When the elementary step BH3* → BH2* + H* on Cl-covered Ru(0001) with 5.9 preadsorbed Cl atoms per nm² (supercell area of 1.02 nm²) is calculated with r²SCAN+rVV10//rev-vdW-DF2 (remark: the same calculation in rev-vdW-DF2 missed its lab check on clean surfaces' barriers; any barrier to entering the layer is left out), the transition-state energy relative to the gas-phase reactant is -2.17 eV. When the elementary step CH3CH2OH* → CH3CH2O* + H* on Br-covered Mo(110) with 5.3 preadsorbed Br atoms per nm² (supercell area of 1.12 nm²) is calculated with r²SCAN+rVV10//rev-vdW-DF2 (remark: the same calculation in rev-vdW-DF2 missed its lab check on clean surfaces' barriers; the layer rearranges into a higher form than its reference, and a lower one may exist; any barrier to entering the layer is left out), the transition-state energy relative to the gas-phase reactant is -0.35 eV. We ran optB88-vdW//rev-vdW-DF2 on the reaction Al(Cp)* → Al* + (Cp)* on Al-terminated θ-CuAl2(001) precovered with 10.9 Al per nm² (supercell area of 1.46 nm²) (remark: the same calculation in rev-vdW-DF2 missed its lab check on clean surfaces' barriers) and found that its transition-state energy relative to the gas-phase reactant is -1.03 eV. When the reaction RhCp(CO)2* → Rh(cyclo[CCHCHCHCH])(CO)2* + H* on Rh(111) precovered with 1.3 (Cp) per nm² (supercell area of 1.57 nm²) is calculated with r²SCAN+rVV10//rev-vdW-DF2 (remark: the same calculation in rev-vdW-DF2 missed its lab check on clean surfaces' barriers; the barrier may be too high, as the path starts above the reactants' lowest state; the slab's lower magnetic state isn't used), the transition-state energy relative to the gas-phase reactant is -3.16 eV. When the reaction N2* → 2 N* on Si-terminated hexagonal MoSi2(10-11) is calculated with r²SCAN+rVV10//rev-vdW-DF2 (remark: the same calculation in rev-vdW-DF2 missed its lab check), the transition-state energy relative to the gas-phase reactant is 0.53 eV. When the reaction Ir(CH2CHCHCH2)(Cp)* → Ir(CH2CHCHCH2)* + (Cp)* on Ir(111) is calculated with RPBE//rev-vdW-DF2 (remark: the saddle is mainly another motion than the bond's breaking), the transition-state energy relative to the gas-phase reactant is 1.54 eV.